AgYBaSe3 (P21/m) | r2SCAN+rVV10 | gap slope with pressure: -37.7 meV/GPa | calculated gap slope with log volume: 1.70 eV | calculated least direct gap slope with log volume: 1.04 eV | hydrostatic bulk modulus: 45.2 GPa
Be2Ge2AsP3 (C2) | GW (G₀W₀@r2SCAN) | calculated least direct gap: 2.01 eV | quasiparticle weight at valence top: 0.78 | quasiparticle weight at conduction bottom: 0.79 | calculated band gap with spin-orbit coupling: 1.66 eV | calculated least direct gap with spin-orbit coupling: 1.97 eV
Li2CrCl4 (C2/c) | r2SCAN + SOC | magnetic anisotropy constant: 0.39 MJ/m³ | magnetic anisotropy energy: 0.35 meV per magnetic atom
Bi2ErNa3Se6 (C2/m) | r2SCAN+rVV10 | energy of formation: -1.2 eV/atom
In3Rh2Nb3 (P-62m) | DFT (r2SCAN) | energy of formation: -0.3 eV/atom
Sn2InMg5 (Immm) | DFT (r2SCAN) | permittivity at 633 nm (ε1): -19 | permittivity at 633 nm (ε2): 27
C9H7N7 (Pc) | r2SCAN+rVV10 | shear modulus: 7.2 GPa | Young's modulus: 19.2 GPa | Poisson ratio: 0.33 | density: 1.65 g/cm³ | hydrostatic bulk modulus: 16.6 GPa | universal anisotropy index: 9.1
ZnIr5Sc2B2 (P4/mbm) | DFT (r2SCAN) | states at Fermi level with spin-orbit coupling: 0.27 per eV per atom | cohesive energy with spin-orbit coupling: 6.21 eV/atom